Calculated properties

AlCl₃ adsorbed on the clean RuAl(110) surface, coverage 1.00 per nm², reacted: split into AlCl2 (on Ru) and Cl (on Al and Ru), 1 Al-Cl bond opened by r²SCAN+rVV10 (remark: this method missed its lab check; counts from the monomer, though the vapour can be largely dimers; other products may be lower) => reactive adsorption energy from the gas (negative if exothermic) -2.69 eV
the aqueous reaction Si(OH)3(OCH2CH3) + H2O → CH3CH2OH + Si(OH)4, undissociated molecules at 1 mol/L in pure water, no explicit solvent by DLPNO-CCSD(T)/CBS//B3LYP-D4 plus ωB97M-V/SMD solvation (remark: checked against only a few measurements) => Gibbs energy of reaction at 25 °C -8.7 kJ/mol
Ga$_{2}$O$_{3}$ with an amorphous structure, Ga atom (neighbours O at 1.87, 1.93, 1.94, 1.95 and 1.96 Å; nearest metal Ga at 2.87 Å; 2.9 Å from the defect) at interstitial H (charge 0; as unbonded H; nearest metals Ga at 2.6 Å, Ga at 2.9 Å, Ga at 2.9 Å, Ga at 2.9 Å and Ga at 3.0 Å) by LAK on r²SCAN geometries (remark: a learned potential made the glass; the structure isn't a minimum in HSE06; the isotropic part lacks core polarization; this form is never the stable one in HSE06) => isotropic ⁶⁹Ga hyperfine coupling -14.7 MHz, principal ⁶⁹Ga hyperfine value (smallest in size) -14.1 MHz, principal ⁶⁹Ga hyperfine value (middle in size) -14.8 MHz, principal ⁶⁹Ga hyperfine value (largest in size) -15.2 MHz
3C-SiC in F$\bar{4}$3m, cubic, point defect $\mathrm{La_{i}}$, lowest-energy structure on the migration pathway by PBEsol (remark: not checked against measurements) => lowest principal value of the elastic dipole (positive if it expands the crystal) (charge +3, Fermi level at the valence band top) 21.8 eV, middle principal value of the elastic dipole (positive if it expands the crystal) (charge +3, Fermi level at the valence band top) 38.3 eV, highest principal value of the elastic dipole (positive if it expands the crystal) (charge +3, Fermi level at the valence band top) 41.8 eV
rutile TiO2 with 1 Nd for Ti and 1 Ta for Ti in 8 formula units, lowest arrangement found, stress-free, space group P1 by r²SCAN+rVV10 (remark: not checked against measurements; functionals give different forms of the rutile cell) => largest displacement of O from its ideal site 0.48 Å
orthorhombic Pca2_1 HfO$_{2}$ with Al and Gd on 3.12% and 3.12% of the cation sites and compensating V_O on 1.56% of the O sites, σ = 0, one Hf$_{30}$AlGdO$_{63}$ SQS supercell, coherent polarization reversal with polar/spacer layer exchange by HSE06 on r²SCAN+rVV10 geometries (remark: not checked against measurements; may be too low, as this method's own top may lie elsewhere; another path to the same state is lower) => switching barrier 42.5 meV per formula unit
P substituting for Si at the coincidence interface of tetragonal MoSi2(110) with Si-terminated 3C-SiC(111), areal solute density 1/0.71 nm⁻², commensurate 4:9 surface cells, θ = 0.1°, ε(SiC) = -2%, -2.3% by r2SCAN (remark: not checked against measurements; an idealized interface, with no sites tried inside the SiC; includes a transfer of charge that parted faces wouldn't have) => free-surface segregation energy from a substitutional site in bulk MoSi2 (negative if bound) (solute on the SiC fracture surface) -1.43 eV
monoclinic HfO$_{2}$, $\mathrm{O_{i}}$-$\mathrm{O_{i}}$ associate, charge +1, at a 3-fold site of O, C1 symmetry, atom: the defect's O with the shorter distance to its nearest O, with 1 O and 3 Hf as neighbours by r2SCAN => single-atom (Einstein) wavenumber (stiffest axis, with all other atoms held) 659 cm-1, single-atom (Einstein) wavenumber (middle axis, with all other atoms held) 469 cm-1, single-atom (Einstein) wavenumber (softest axis, with all other atoms held) 302 cm-1
abstraction SiCl(CH$_{3}$)$_{3}$(g) + SiH$_{3}$(g) → Si(CH$_{3}$)$_{3}$(g) + SiH$_{3}$Cl(g) by ωB97X-D3(BJ) => reaction entropy at 298 K and 1 bar 8.6 J/(mol K), zero-point contribution to the reaction enthalpy 5.9 kJ/mol
bare Mo(110), reaction Ru(tmm)(CO)3 → Ru(tmm)(CO)2* + CO* (Ru(tmm)(CO)3 = tricarbonyl(trimethylenemethane)ruthenium) at a full inhibitor layer of aniline (bound by aniline → C6H6N* + ½ H2; 2.6 per nm²), 1.54 nm² cell, gas at 10 Pa by transition-state theory on optB88-vdW//r²SCAN+rVV10 (remark: not checked against measurements; from a constrained structure, not a true saddle; the inhibitors move aside, over an unknown barrier; the product can fall back, so it assumes a further step that takes 1 s; the top may be a constrained point on the way into the layer; with estimated vibrations) => log10 of the net rate per site in s⁻¹, ignoring competing reactions (150 °C) -13.2, log10 of the net rate per site in s⁻¹, ignoring competing reactions (250 °C) -13.7, log10 of the net rate per site in s⁻¹, ignoring competing reactions (350 °C) -14.0
reaction H$_{2}$O* + I* → HI* + OH* on the Al/Rh-terminated RhAl(110) surface by r²SCAN+rVV10//rev-vdW-DF2 (remark: the same calculation in rev-vdW-DF2 missed its lab check) => activation barrier from the separately adsorbed reactants 1.32 eV
a-InGaZnO$_{4}$ (cooling rate 270 K/ps), In atom (neighbours O at 2.04, 2.08, 2.15, 2.19 and 2.28 Å; nearest metal Ga at 2.93 Å; 3.85 Å from the defect) at interstitial H (charge 0; as H on metal; nearest metals Zn at 1.8 Å, Ga at 2.3 Å, Zn at 2.4 Å, Ga at 2.5 Å and Ga at 3.3 Å) by LAK on r²SCAN geometries (remark: a learned potential made the glass; the structure isn't a minimum in HSE06; this form is never the stable one in HSE06) => net s spin on the atom (in its PAW sphere) 0.001 electrons, net p spin on the atom (in its PAW sphere) 0.000 electrons, net d spin on the atom (in its PAW sphere) 0.001 electrons
first transition state in the aqueous cleavage of the P-O bond of PO(OH)2-OSi(OH)3 (a cluster model of phosphosilicate glass) by water (helped by H3PO4), 3 further explicit waters, etchant at 1 mol/L, associative path; at this point: P-O forms and 2 H transfers by B3LYP-D4/C-PCM => P-O distance (bond to the leaving group) 1.591 Å, magnitude of the imaginary frequency 618 cm-1, P-O distance (forming bond) 1.764 Å, angle between the forming bond and the bond to the leaving group 86 degrees
CH$_{3}$CH$_{2}$CH$_{2}$CH$_{2}$* → CH$_{3}$CH$_{2}$CH$_{2}$CH* + H* on W(110) by rev-vdW-DF2 => C-H distance in the transition state (breaking bond) 1.65 Å, magnitude of the transition state's imaginary frequency (rigid slab) 894 cm-1, net Bader charge on the adsorbate in the transition state -0.79 e, zero-point correction to the forward barrier -0.15 eV
one niobium atom incorporated on the nickel sublattice of NiSi at 1.7 Å below the Ni/Si-terminated (111) face, cell edges b₀ < a₀ < c₀ by r²SCAN+rVV10 on rescaled rev-vdW-DF2 geometries (remark: the same calculation in rev-vdW-DF2 missed its lab check on pure metals; metastable, as a structure with a displaced host atom lies lower) => substitution energy (Nb taken from solid Nb, Ni returned to ferromagnetic solid Ni) 1.34 eV, segregation energy (from the like site 4.0 Å deep, negative if this site is favored) -0.45 eV
tricarbonyl(2,3-dimethylbutadiene)ruthenium adsorbed on bare Co(0001), molecular adsorption, coverage 0.68 nm⁻² by r²SCAN+rVV10 => net Bader charge on the adsorbate -1.36 e, work function change on adsorption -0.83 eV, magnitude of the adsorbate's Hirshfeld spin moment 0.39 μB
Si-O bond breaking by H2O, with assistance from H$_{3}$PO$_{4}$, in the water-solvated Si(OSiH$_{3}$)$_{2}$(OCH$_{3}$)-OSiH$_{3}$ cluster model of SiO$_{2}$, 3 additional explicit water molecules, 1 M etchant, associative mechanism by PBE0-D3(BJ)/SMD//B3LYP-D4 (remark: this method missed its lab check; the change with temperature is unreliable) => log10 of the Eyring rate per bond in s⁻¹ (80 °C, 1 mol/L of etchant) -3.9, log10 of the Eyring rate per bond in s⁻¹ (160 °C, 1 mol/L of etchant) -3.0
metal-insulator-metal stack (amorphous HfO$_{2}$, TiN(001) electrodes, O excess of 5.2 atoms/nm²), N atom (bonded to 5 Ti at 2.04 to 2.15 Å; 3.5 Å from the defect's centre; in the electrode's outer plane) at Si on Hf's site (3.1 Å into the amorphous HfO2 from the electrode's outer plane) in a stack by r²SCAN ΔSCF (remark: atoms' shifts narrowly missed their lab check; one small model of the interface; the stack has a lower, rebuilt form) => core-level N 1s binding energy (from the Fermi level, calibrated to one measured line) 396.37 eV, core-level N 1s binding-energy shift (relative to the mean line inside the electrode without the defect) -0.92 eV
Ru(CO)$_{3}$⁺ + CO + 2e⁻ channel in electron ionization of gas-phase Ru(CO)$_{4}$ by B2GP-PLYP-D3(BJ)//ωB97X-D3(BJ) (remark: not checked against measurements) => thermochemical threshold energy at 0 K 9.61 eV
quartz (SiO$_{2}$) in P3$_{2}$21, trigonal, point defect $\mathrm{Fe_{i}}$, charge +2, spin 2, about C1 symmetry, nucleus: Si with 4 O at 1.58 to 1.67 Å, 2.85 Å from the atom with the most spin, mean of 2 alike by r²SCAN on HSE06 geometries => net spin on the atom (in its Voronoi cell) 0.001 electrons
one F atom replacing one O atom in amorphous In-Ga-Zn oxide (In:Ga:Zn atomic ratio 2:1:3), on a host O site, original nearest neighbours Zn (1.94 Å), Zn (1.97 Å), In (2.12 Å) and In (2.27 Å) by HSE06 (remark: a learned potential made the glass; not checked against measurements; one site in one model; the ion has left its site, so it's more like an interstitial near a neutral vacancy) => transition level below conduction band (+1/-1) -0.52 eV
amorphous indium gallium zinc oxide with an atomic ratio of In:Ga:Zn = 2:1:1, 18 Ga atoms, quenched structure 4, no defects by LAK on r²SCAN geometries (remark: such values missed their lab check; a learned potential made the glass) => mean size of the quadrupole coupling C_Q of ⁷¹Ga (over all) 14.0 MHz, mean size of the quadrupole coupling C_Q of ⁷¹Ga (over the 11 bonded to 4 O) 14.5 MHz, mean size of the quadrupole coupling C_Q of ⁷¹Ga (over the 6 bonded to 5 O) 12.6 MHz
amorphous indium gallium zinc oxide with an atomic ratio of In:Ga:Zn = 4:2:3, In atom (bonded to 5 O; 3.65 Å from the defect) at an O vacancy (charge 0; the missing O was bonded to 2 In, 1 Ga and 1 Zn; nearest metals In at 1.7 Å, Zn at 1.9 Å, In at 2.5 Å, Ga at 2.6 Å and Zn at 3.5 Å) by r2SCAN (remark: not checked against measurements; a learned potential made the glass; it may ionize in a larger cell; with the core hole its sign may differ) => initial-state In 1s binding-energy shift (relative to its element's mean in the defect-free film) -0.02 eV, initial-state In 1s binding-energy shift (relative to the same atom without the defect) -0.04 eV
gas-phase dissociation 4-NCC6H4NH2 → C6H6N (SMILES Nc1cc[c]cc1) + CN, parent molecule: 4-aminobenzonitrile by PBE0-D3(BJ)//ωB97X-D3(BJ) (remark: not checked against measurements) => bond dissociation energy at 0 K 6.08 eV